Calculated properties

## dangling bond of Ge3≡Ge• type near the Ge(001)/GeO$_2$ interface, 1.5 Å into the Ge from interface 2, total charge 0, reaction: Ge• + H2 → Ge-H + H
LC-ωPBE results
remark: one path at one site in one model; the released atom ends up bonded, not free; more than one step, with one saddle converged; not checked against measurements
forward barrier: 1.55 eV

## gaseous GaCl2H in the saturated vapor over solid Ga2Cl4H2, molecular solid, C2/c, 2 f.u. per primitive cell
PBE0-D4//rev-vdW-DF2 results
remark: the same calculation in rev-vdW-DF2 missed its lab check on differences between like compounds; melting and decomposition are ignored; a very soft mode may overstate the entropy and pressure
mole fraction (at the temperature where the vapor pressure is 1 Torr): 0.020

## alpha-aluminium oxide, $\mathrm{H_{i}}$-$\mathrm{Ga_{Al}}$, q = +1
DFT-r2SCAN results
remark: such values missed their lab check
initial-state O 1s binding-energy shift from the perfect crystal (one atom 0.9 Å from the defect's centre): 2.28 eV
initial-state O 1s binding-energy shift from the perfect crystal (one atom 1.8 Å from the defect's centre): 0.66 eV
initial-state O 1s binding-energy shift from the perfect crystal (one atom 2.2 Å from the defect's centre): 0.78 eV
initial-state O 1s binding-energy shift from the perfect crystal (one atom 2.3 Å from the defect's centre): 0.64 eV
initial-state O 1s binding-energy shift from the perfect crystal (one atom 2.6 Å from the defect's centre, the lower in value of 2 sorts there): 0.43 eV
initial-state O 1s binding-energy shift from the perfect crystal (mean over 2 atoms 2.6 Å from the defect's centre, the higher in value of 2 sorts there): 0.74 eV

## atomic I adsorbed on Ni-terminated δ-Ni2Si(100) (axes b < a < c)
detailed balance with unit sticking on optB88-vdW//rev-vdW-DF2 results
remark: the same calculation in rev-vdW-DF2 missed its lab check on binding energies
log10 of the desorption rate constant in s⁻¹ (200 °C): -18.1
log10 of the desorption rate constant in s⁻¹ (300 °C): -12.5
log10 of the desorption rate constant in s⁻¹ (400 °C): -8.5

## bare Pnma-NiSi(010) (shortest cell edge along b), C atom (bonded to 2 H, C and Ga, and to Ni of the surface) of intact adsorbed GaEt3, surface concentration Γ = 0.89 nm⁻²
r²SCAN+rVV10 results
remark: the thin slab distorts; the surface is metastable, as it has a lower form; partly dissociated, with a bond stretched by over 18%; at best metastable, as a reacted form is lower
shortest bond length C-H: 1.10 Å
longest bond length C-H: 1.11 Å
bond length C-C: 1.52 Å
bond length C-Ga: 2.34 Å
bond length C-Ni (to the surface): 2.09 Å
height above the adsorbate-free surface's top heavy atom: 2.2 Å

## 3-hexyne adsorbed on W(110), with half a layer of O in threefold hollows (2×1), non-dissociative adsorption, θ = 0.88 nm⁻²
rev-vdW-DF2 results
remark: not checked against measurements; a bond of the surface opens
adsorption energy (negative if bound): -3.53 eV

## amorphous In-Ga-O with In:Ga = 1:1, In atom (neighbours O at 2.05, 2.09, 2.12, 2.18 and 2.19 Å; nearest metal Ga at 3.12 Å; 4.66 Å from the defect) at an O vacancy (charge +1; the missing O was bonded to 3 Ga; nearest metals Ga at 1.8 Å, Ga at 2.5 Å, Ga at 2.7 Å, In at 3.0 Å and Ga at 3.3 Å)
LAK on r²SCAN geometries results
remark: a learned potential made the glass; it may ionize in a larger cell; this form is never the stable one in HSE06
net s spin on the atom (in its PAW sphere): 0.006 electrons
net p spin on the atom (in its PAW sphere): 0.002 electrons
net d spin on the atom (in its PAW sphere): 0.001 electrons

## HZO (HfZrO$_4$) (P2$_1$, #4), $\mathrm{C_{Hf}}$, alloy with an ordered atomic arrangement
DFT-r2SCAN results
distance from the C atom to its nearest neighbour, O (charge -2): 1.29 Å
displacement of the C atom from the lattice site (charge -2): 1.64 Å
distance from the C atom to its nearest neighbour, O (charge -3): 1.35 Å
displacement of the C atom from the lattice site (charge -3): 1.59 Å
distance from the C atom to its nearest neighbour, O (charge -4): 1.37 Å
displacement of the C atom from the lattice site (charge -4): 1.63 Å

## α-AlF$_3$(01$\bar{1}$2) with one extra AlF$_3$ formula unit, reaction Al(Me2amd)* + F* + H(Me2amd)(g) → Al(Me2amd)2* + HF(g) (Me2amd = N,N'-dimethylacetamidinate) at the added Al atom (originally bonded to 5 F), 1.92 nm² surface cell
r²SCAN+rVV10 results
remark: not checked against measurements; a state may be metastable
reaction energy of the ligand's uptake: -0.16 eV

## Br overlayer of adatoms on Si-terminated Mo$_3$Si(110), surface cell area 1.35 nm²
optB88-vdW//rev-vdW-DF2 results
remark: not checked against measurements; the surface itself rearranges
mean formation energy per adsorbate (10.3 per nm², against Br2(g)): -1.24 eV

## the Σ7 (111) twist grain boundary in fcc Rh
DFT-PBEsol results
remark: not checked against measurements
work of separation: 4.18 J/m²

## copper at the sigma-3 (110) CSL twist boundary of body-centred cubic Mo, 1 solute atom per 0.84 nm²
DFT-PBEsol results
remark: the same calculation in r2SCAN missed its lab check
segregation energy from a substitutional site in bulk Mo (negative if bound) (most stable site): -0.25 eV

## the gas-phase reaction HCl + Si(NH2)4 → NH3 + SiCl(NH2)3, second reactant: a molecular model of an amino group; surface modeled: silicon nitride
ωB97X-D3(BJ) results
H-Cl distance (reacting bond in the first reactant): 1.28 Å
H-Cl Mayer bond order (reacting bond in the first reactant): 0.99
Si-N distance (reacting bond in the second reactant): 1.72 Å
Si-N Mayer bond order (reacting bond in the second reactant): 1.18
Hirshfeld charge on the Si in the second reactant: 0.46 e

## electron-impact cracking of InCl(OH$_2$) gas to In(OH$_2$)⁺ + Cl + 2e⁻
CCSD(T)//ωB97X-D3(BJ) results
remark: not checked against measurements
thermochemical threshold energy at 0 K: 9.61 eV

## the gas-phase reaction TaCpCl4 → TaCl4 + Cp
a collision-limit estimate on CCSD(T)//PBE0-D3(BJ) results
remark: not checked against measurements
log10 of an upper bound on the high-pressure rate constant in s⁻¹ (200 °C): -9.9
log10 of an upper bound on the high-pressure rate constant in s⁻¹ (300 °C): -4.5
log10 of an upper bound on the high-pressure rate constant in s⁻¹ (400 °C): -0.7

## antipolar o-HfO$_2$ (100) film (Pbca, freestanding, 6 cation layers thick), indices for (a, b, c) = (10.0, 5.2, 5.0) Å, substitutional NH on O sites, 2 per 26 Å² on each side
r²SCAN+rVV10 results
remark: the same calculation in HSE06 missed its lab check; sensitive to the arrangement of H; the k-mesh can miss a band edge
ionisation energy (from the bulk band edge, mean of both faces): 6.34 eV

## Si(100)-(2×1), with one NH2 and one H on each dimer, and every NH2 on the same side of the row, reaction Si-H* + SiMe3(NMe2) → Si-SiMe3* + HNMe2 (SiMe3(NMe2) = (dimethylamino)trimethylsilane), 1.18 nm² cell
HSE06-D3(BJ)//r²SCAN+rVV10 results
remark: not checked against measurements
reaction energy (from the separated reactants to the adsorbed products): -0.54 eV
reaction energy (from the separated reactants to the separated products): -0.14 eV
desorption energy of the gaseous product: 0.41 eV

## breakdown of CH$_3$N(CH)CH already adsorbed on iridium (111) into CH$_3$NCH* and CH*
harmonic transition-state theory on RPBE//rev-vdW-DF2 results
log10 of the forward rate constant in s⁻¹ (200 °C): 1.9
log10 of the forward rate constant in s⁻¹ (300 °C): 3.9
log10 of the forward rate constant in s⁻¹ (400 °C): 5.2
log10 of the backward rate constant in s⁻¹ (300 °C, per site at unit coverages): -1.3

## gas-phase reaction Hf(N(CH3)2)3Cp + cyclo[OSiH2OSiH2] → Hf(OSiH2OSiH2N(CH3)2)(N(CH3)2)2Cp, second reactant: a molecular model of a siloxane ring of two Si; surface modeled: silica
ωB97X-D3(BJ) results
transition-state entropy at 298 K and 1 bar (relative to the separated reactants, singlet path, step 2 of 2): -220.0 J/(mol K)
zero-point contribution to the transition-state enthalpy (relative to the separated reactants, singlet path, step 2 of 2): 13.0 kJ/mol

## wurtzite GaN alloyed with Ca and Zr at 12.5% and 12.5% of the cation sites, respectively, fully relaxed, single Ga$_{36}$Ca$_6$Zr$_6$N$_{48}$ SQS, single domain
r²SCAN+rVV10 results
remark: not checked against measurements
piezoelectric constant e33: 1.45 C/m²
piezoelectric constant e31: -0.50 C/m²
piezoelectric constant e15: -0.28 C/m²
piezoelectric constant e31,f of a clamped film: -1.17 C/m²

## gaseous BHMe, name: hydrido(methyl)boron
B2GP-PLYP-D3(BJ)//ωB97X-D3(BJ) results
remark: not checked against measurements
vertical ionization energy: 7.99 eV
adiabatic electron affinity: -0.12 eV
anion vertical detachment energy: 0.15 eV

## amorphous WO$_3$, OH coverage 4.1 nm⁻² (native WOx model), reaction O-H* + MoO2Br2 → O-MoO2Br* + HBr, 1.46 nm² supercell
ωB97M-V//r²SCAN+rVV10 results
remark: not checked against measurements; one patch of a glass that a learned potential made
reaction energy (from the separated reactants to the adsorbed products): -0.34 eV
reaction energy (from the separated reactants to the separated products): -0.10 eV
desorption energy of the gaseous product: 0.23 eV

## B2 IrAl (Pm-3m)
rev-vdW-DF2 results
harmonic enthalpy of formation at 298 K: -0.923 eV/atom

## La,Nb-codoped polar orthorhombic HfO$_2$ (Pca2₁) with 6.25% La and 6.25% Nb on the cation sites, cell and ions relaxed to zero stress, single Hf$_{28}$La$_2$Nb$_2$O$_{64}$ SQS cell
r²SCAN+rVV10 results
remark: not checked against measurements
mean optical permittivity: 4.84